First-principles data

palladosilicide (Pd2Si) | DFT (LDA) | density of states within about 0.4 eV of the Fermi level 0.225 states/eV per atom
tetragonal Sc2Rh4TlAl (P4/mmm, no. 123) | DFT-HSE06 | density of states within about 0.4 eV of the Fermi level 0.183 states/eV per atom
tetragonal CoNi3Cu4 (P4mm, no. 99), Li incorporated on the Cu sublattice (site 2 of 3), substitution level 1/16 | DFT-r2SCAN | density of states within about 0.4 eV of the Fermi level 0.646 states/eV per atom | spin polarisation near the Fermi level -53.41 % | net spin moment of the cell 14.55 μB | largest spin moment on one atom 1.991 μB
monoclinic Ca2Y3S6 (C2/m, no. 12) | SG4 (remark: doubtful) | density of states within about 0.4 eV of the Fermi level 0.241 states/eV per atom
Ca3Mg4Ge4 (C2/m), Sb substituting for Ge (6-fold site), 1 in 12 | DFT-r2SCAN | density of states within about 0.4 eV of the Fermi level 0.152 states/eV per atom
C49 HfSi2, Pb incorporated on the Si sublattice (next to 4 Hf and 4 Si), 25% Pb doping | DFT-PBEsol | density of states within about 0.4 eV of the Fermi level 0.303 states/eV per atom
B2 VRu (Pm-3m, no. 221), Ca incorporated on the vanadium sublattice, substitution level 1/16 | DFT-r2SCAN | density of states within about 0.4 eV of the Fermi level 1.310 states/eV per atom
L12 TaIr3 (Pm-3m), Zr substituting for Ta, 1 in 8 | TM | density of states within about 0.4 eV of the Fermi level 0.423 states/eV per atom